Calculated properties

amorphous ternary oxide containing gallium and zinc in a mole ratio of 1 to 1, O atom (bonded to 1 Ga and 2 Zn at 1.79 to 1.95 Å), defect-free, quenched sample 7
functional: HSE06 on r²SCAN geometries
remark: such values missed their lab check; a learned potential made the glass; the sign means little, as η is near 1
¹⁷O quadrupole coupling constant (C_Q): -4.43 MHz